First-principles data

- LaCrP2O8 [P-3], neutral P vacancy, 36-atom cell, from the pure elements: DFT (PBEsol) (remark: doubtful: two programs disagree under PBEsol) ΔEf 8.4 eV
- SnBiSbTe₄, neutral vacant tin site (site 2 of 2) in a sheet, 28-atom simulation cell, with respect to the elemental phases: hybrid DFT (HSE06) (remark: doubtful: it includes the strain energy of another functional's geometry) ΔEf 1.5 eV